Calculated properties

GGA-PBE run on CdMnTi₂O₆ (space group R3, rhombohedral) finished: largest spin moment on one atom = 4.006 μB
r²SCAN run on Sr₃InMnO₆ (space group C2/c, monoclinic) finished: largest spin moment on one atom = 3.700 μB
PBE+U run on FeV2O5 (space group Cmcm) finished: largest spin moment on one atom = 3.720 μB
PBE+U run on LiMnAsO₄ (space group Pnma, orthorhombic) finished: largest spin moment on one atom = 4.640 μB
GGA-PBE run on Mn₃CuAs₂ (space group Pnma, orthorhombic) finished: largest spin moment on one atom = 3.010 μB
GGA-PBE run on SrV₂Hg₂ (space group C2/m, monoclinic) finished: largest spin moment on one atom = 0.170 μB
GGA-PBE run on MgMnSSe (space group Pmm2), on the lattice of MgZnSSe finished: largest spin moment on one atom = 4.107 μB
r²SCAN run on Ag₅FeO₄ (space group Aea2, orthorhombic) finished: largest spin moment on one atom = 3.930 μB